DFT results

compound, case, method, remark, result
N₂O adsorbed on Ru(0001) precovered with 1.3 cod per nm², "1.59 nm² cell, cod: 1,5-cyclooctadiene", RPBE//rev-vdW-DF2, the same calculation in rev-vdW-DF2 missed its lab check on clean surfaces, adsorption energy (negative if bound) -0.18 eV
"I2 adsorbate on RhSi(011) in the MnP structure type (axis setting b < a < c), Si-terminated and precovered with 8.8 Cl atoms per nm²", periodic surface cell of 1.58 square nanometres, r2SCAN+rVV10//rev-vdW-DF2, the same calculation in rev-vdW-DF2 missed its lab check on clean surfaces, adsorption energy (negative if bound) -0.71 eV
CH₃CH₂I on CO/Rh(111) at a precoverage of 9.9 CO/nm², periodic surface cell of 1.01 square nanometres, optB88-vdW//rev-vdW-DF2, the same calculation in rev-vdW-DF2 missed its lab check on clean surfaces, adsorption energy (negative if bound) -0.94 eV; change in adsorption energy from the clean surface (positive if weaker) 0.39 eV
SiHCl3 adsorbed on Si-terminated NbSi2(10-12) precovered with 7.8 CH3 per nm², 1.53 nm² cell, RPBE//rev-vdW-DF2, the same calculation in rev-vdW-DF2 missed its lab check on clean surfaces; the surface itself rearranges; may include a further rebuilding of the surface, adsorption energy (negative if bound) 0.20 eV